- cubic diamond (C), K_i migration, path: the lowest for long-range travel, charge +1: DFT-HSE06 (remark: a doubtful electronic state; the same calculation in r2SCAN missed its lab check) activation volume for migration (positive when the barrier increases with pressure) 1.9 Å^3, rate of change of the diffusion barrier with equibiaxial tensile strain in the (001) plane, lowest value over orientations -165 meV/%, biaxial strain sensitivity of the activation energy for migration, (001) plane, tension positive, signed maximum over orientations 31 meV/%, minimum strain derivative of the migration barrier over orientations, uniaxial stress along [110] (tensile strain positive) -460 meV/%, largest (most positive) strain coefficient of the migration energy among orientations, under uniaxial tension along [110] 297 meV/%